Computed values

At the transition-state theory on optB88-vdW//r2SCAN+rVV10 level, the reaction HfCp(NMe2)3 → C11H22HfN3* + H* (by C-H scission; HfCp(NMe2)3 = (cyclopentadienyl)tris(dimethylamido)hafnium) at a full inhibitor layer of butanal (bound by butanal → C4H7O* + ½ H2; 4.0 per nm²), less one molecule per cell, on bare W(110) surface (1.48 nm² cell, gas at 10 Pa) (remark: not checked against measurements; with estimated vibrations) shows an Arrhenius activation energy for reaction from the adsorbed state (250 °C) of 0.50 eV, a log10 of the rate constant from the adsorbed state in s⁻¹ at 250 °C of 3.4 and a decadic logarithm of the reaction probability per incident molecule at 250 °C of -5.7. According to transition-state theory on optB88-vdW//r2SCAN+rVV10, the reaction O-H* + PH2(tBu) → O-PH(tBu)* + H2 (PH2(tBu) = (tert-butyl)phosphine) on amorphous Al2O3 with 7.2 OH per nm² (1.11 nm² cell, gas at 10 Pa) (remark: r2SCAN+rVV10 missed its lab check on sticking probabilities; a lower path may exist; one patch of a glass that a learned potential made; the slab has a lower form; with estimated vibrations) has an Arrhenius activation energy for reaction from the adsorbed state (250 °C) of 2.37 eV, a log10 of the rate constant from the adsorbed state in s⁻¹ at 250 °C of -11.2, a log10(k_−1/s⁻¹) for the reverse step at 250 °C of -7.7 and a decadic logarithm of the reaction probability per incident molecule at 250 °C of -19.7. According to transition-state theory on optB88-vdW//r2SCAN+rVV10, the reaction Mo(cht)(CO)3 → Mo(cht)(CO)2* + CO (Mo(cht)(CO)3 = tricarbonyl(cycloheptatriene)molybdenum) on methylated amorphous SiO2 (a model of SiOCH), with 2.8 Si-CH3 and 1.4 OH per nm² (1.45 nm² cell, gas at 10 Pa) (remark: r2SCAN+rVV10 missed its lab check on sticking probabilities; one patch of a glass that a learned potential made; the slab may have a lower form; with estimated vibrations) has an Arrhenius activation energy for reaction from the adsorbed state (250 °C) of 1.72 eV, a log10 of the rate constant from the adsorbed state in s⁻¹ at 250 °C of -3.4, a log10(k_−1/s⁻¹) for the reverse step at 250 °C of 11.5 and a decadic logarithm of the reaction probability per incident molecule at 250 °C of -13.4. At the transition-state theory on r2SCAN+rVV10 level, the reaction Ru(tmm)(CO)3 → C7H5O3Ru* + H* (by C-H scission; Ru(tmm)(CO)3 = tricarbonyl(trimethylenemethane)ruthenium) at a full inhibitor layer of 3-hexyne (bound by hexyne → C6H9* + ½ H2; 3.4 per nm²), less one molecule per cell, on bare Co(0001) surface (1.47 nm² cell, gas at 10 Pa) (remark: not checked against measurements; an unconfirmed saddle; the reference layer relaxed to a lower form; with estimated vibrations) shows an Arrhenius activation energy for reaction from the adsorbed state (250 °C) of 1.04 eV, a log10 of the first-order pre-exponential factor for reaction of the adsorbed species in s⁻¹ at 250 °C of 13.1, a log10 of the rate constant from the adsorbed state in s⁻¹ at 250 °C of 3.1, a log10(k_−1/s⁻¹) for the reverse step at 250 °C of 8.0 and a decadic logarithm of the reaction probability per incident molecule at 250 °C of -6.0. At the transition-state theory on r2SCAN+rVV10 level, the reaction [C4H10N]* + HfCp(NMe2)3 → NMe2* + [C4H10N]Hf(C5H5)(NMe2)2 (HfCp(NMe2)3 = (cyclopentadienyl)tris(dimethylamido)hafnium) at a full inhibitor layer of butylamine (bound by BuNH2 → C4H10N* + ½ H2; 6.1 per nm²) on bare Cu(111) surface (1.48 nm² cell, gas at 10 Pa) (remark: not checked against measurements; a surface atom is drawn up, over an unknown barrier; an inhibitor lifts off the surface, over an unknown barrier; from a constrained structure, not a true saddle; with estimated vibrations) shows an Arrhenius activation energy for reaction from the adsorbed state (250 °C) of 3.12 eV, a log10 of the first-order pre-exponential factor for reaction of the adsorbed species in s⁻¹ at 250 °C of 12.7, a log10 of the rate constant from the adsorbed state in s⁻¹ at 250 °C of -17.3 and a decadic logarithm of the reaction probability per incident molecule at 250 °C of -32.9. At the transition-state theory on optB88-vdW//r2SCAN+rVV10 level, the reaction [C4H9O3P]H* + RuO4 → [C4H9O3P]ORuO2(OH)* at a full inhibitor layer of butylphosphonic acid (bound by BuPO3H2 → PC4H10O3* + ½ H2; 5.6 per nm²) on clean (100) surface of TiN (1.78 nm² cell, gas at 10 Pa) (remark: not checked against measurements; an unconfirmed saddle; its electronic state is in doubt; the adsorbed precursor is ionized, so this holds only at about one per cell; with estimated vibrations) shows an Arrhenius activation energy for reaction from the adsorbed state (250 °C) of 1.36 eV and a log10 of the rate constant from the adsorbed state in s⁻¹ at 250 °C of -2.3. At the transition-state theory on HSE06-D3(BJ)//r2SCAN+rVV10 level, the reaction O-H* + HfCp(OMe)3 → O-Hf(C5H5)(OMe)2* + MeOH (HfCp(OMe)3 = (cyclopentadienyl)trimethoxohafnium) on amorphous TiO2 with 4.1 OH per nm² (1.46 nm² cell, gas at 10 Pa) (remark: r2SCAN+rVV10 missed its lab check on sticking probabilities; one patch of a glass that a learned potential made; with estimated vibrations) shows an Arrhenius activation energy for reaction from the adsorbed state (250 °C) of 0.33 eV, a log10 of the rate constant from the adsorbed state in s⁻¹ at 250 °C of 9.5, a log10(k_−1/s⁻¹) for the reverse step at 250 °C of 7.7 and a decadic logarithm of the reaction probability per incident molecule at 250 °C of 0.0. According to transition-state theory on optB88-vdW//r2SCAN+rVV10, the reaction N-H* + HBpin → N-B(pin)* + H2 (HBpin = pinacolborane) on amorphous Si3N4 with 4.3 NH2 and 4.3 NH per 100 Å² of surface (1.16 nm² cell, gas at 10 Pa) (remark: r2SCAN+rVV10 missed its lab check on sticking probabilities; its edge-sharing tetrahedra may be unusually reactive; one patch of a glass that a learned potential made; the slab has a lower form) has an Arrhenius activation energy for reaction from the adsorbed state (250 °C) of 0.90 eV, a log10 of the rate constant from the adsorbed state in s⁻¹ at 250 °C of 3.7, a log10(k_−1/s⁻¹) for the reverse step at 250 °C of -4.2 and a decadic logarithm of the reaction probability per incident molecule at 250 °C of -6.1. At the transition-state theory on HSE06-D3(BJ)//r2SCAN+rVV10 level, the reaction [C3H7O]* + HfCp(NMe2)3 → NMe2* + [C3H7O]Hf(C5H5)(NMe2)2 (HfCp(NMe2)3 = (cyclopentadienyl)tris(dimethylamido)hafnium) at a full inhibitor layer of isopropanol (bound by iPrOH + OH* → C3H7O* + H2O; 5.0 per nm²) on amorphous HfO2 with 6.7 OH/nm² (1.19 nm² cell, gas at 10 Pa) (remark: not checked against measurements; from a constrained structure, not a true saddle; one patch of a glass that a learned potential made; with estimated vibrations) shows an Arrhenius activation energy for reaction from the adsorbed state (250 °C) of 5.09 eV, a log10 of the rate constant from the adsorbed state in s⁻¹ at 250 °C of -40.9 and a decadic logarithm of the reaction probability per incident molecule at 250 °C of -53.3. According to transition-state theory on r2SCAN+rVV10, the reaction Ru(PhEt)(Et-chd) → Ru(PhEt)* + Et-chd (Ru(PhEt)(Et-chd) = (1-ethyl-1,4-cyclohexadiene)(ethylbenzene)ruthenium) on hydroxylated ZrO2(-111) in the monoclinic phase, with 4.5 bridging OH/nm² (1.33 nm² cell, gas at 10 Pa) (remark: this method missed its lab check on sticking probabilities; a lower path may exist; a structure isn't fully relaxed; with estimated vibrations) has an Arrhenius activation energy for reaction from the adsorbed state (250 °C) of 2.22 eV, a log10 of the first-order pre-exponential factor for reaction of the adsorbed species in s⁻¹ at 250 °C of 12.9, a log10 of the rate constant from the adsorbed state in s⁻¹ at 250 °C of -8.6, a log10(k_−1/s⁻¹) for the reverse step at 250 °C of -1.0 and a decadic logarithm of the reaction probability per incident molecule at 250 °C of -17.0. At the transition-state theory on rev-vdW-DF2//r2SCAN+rVV10 level, the reaction [CH3S]* + Ru(tmm)(CO)3 → [CH3S]Ru(tmm)(CO)2* + CO (Ru(tmm)(CO)3 = tricarbonyl(trimethylenemethane)ruthenium) at a full inhibitor layer of methanethiol (bound by MeSH → CH3S* + ½ H2; 6.3 per nm²) on bare Ru(0001) surface (1.57 nm² cell, gas at 10 Pa) (remark: not checked against measurements; an unconfirmed saddle; with estimated vibrations) shows an Arrhenius activation energy for reaction from the adsorbed state (250 °C) of 1.92 eV, a log10 of the rate constant from the adsorbed state in s⁻¹ at 250 °C of -6.0, a log10(k_−1/s⁻¹) for the reverse step at 250 °C of 10.7 and a decadic logarithm of the reaction probability per incident molecule at 250 °C of -21.9. According to transition-state theory on rev-vdW-DF2//r2SCAN+rVV10, the reaction O-H* + Ru(tmm)(CO)3 → O-Ru(CO)3(tmm·H)* (Ru(tmm)(CO)3 = tricarbonyl(trimethylenemethane)ruthenium) at a full inhibitor layer of trimethoxy(propyl)silane (bound by Si(nPr)(OMe)3 + H* → SiC5H13O2* + CH4O; 2.0 per nm²), less one molecule per cell, on a-WO3 with 4.1 OH/nm² (W native oxide model) (1.46 nm² cell, gas at 10 Pa) (remark: not checked against measurements; an unconfirmed saddle; one patch of a glass that a learned potential made; with estimated vibrations) has an Arrhenius activation energy for reaction from the adsorbed state (250 °C) of 0.89 eV, a log10 of the rate constant from the adsorbed state in s⁻¹ at 250 °C of 4.1, a log10(k_−1/s⁻¹) for the reverse step at 250 °C of 8.5 and a log10 of the site-normalized forward reaction rate in s⁻¹ at 250 °C, treating the reaction as irreversible of -3.1. At the transition-state theory on optB88-vdW//r2SCAN+rVV10 level, the reaction Si-H* + Ru(dmbd)(CO)3 → Si-Ru(CO)3(dmbd·H)* (Ru(dmbd)(CO)3 = tricarbonyl(2,3-dimethylbutadiene)ruthenium) on 2×1-reconstructed Si(100) with both atoms of each dimer terminated by one H apiece (1.18 nm² cell, gas at 10 Pa) (remark: r2SCAN+rVV10 missed its lab check on sticking probabilities; the saddle may be that of another motion) shows an Arrhenius activation energy for reaction from the adsorbed state (250 °C) of 1.35 eV, a log10 of the rate constant from the adsorbed state in s⁻¹ at 250 °C of -0.5, a log10(k_−1/s⁻¹) for the reverse step at 250 °C of 2.8 and a log10 of the site-normalized forward reaction rate in s⁻¹ at 250 °C, treating the reaction as irreversible of -8.3. At the transition-state theory on optB88-vdW//r2SCAN+rVV10 level, the reaction AlMe2(OiPr) → C5H12AlO* + H* (by C-H scission; AlMe2(OiPr) = isopropoxodimethylaluminium) on bare Mo(110) (1.12 nm² cell, gas at 10 Pa) (remark: r2SCAN+rVV10 missed its lab check on sticking probabilities; a lower path may exist; other bonds change too; with estimated vibrations) shows an Arrhenius activation energy for reaction from the adsorbed state (250 °C) of 0.31 eV, a log10 of the rate constant from the adsorbed state in s⁻¹ at 250 °C of 9.7, a log10(k_−1/s⁻¹) for the reverse step at 250 °C of 1.3 and a decadic logarithm of the reaction probability per incident molecule at 250 °C of 0.0.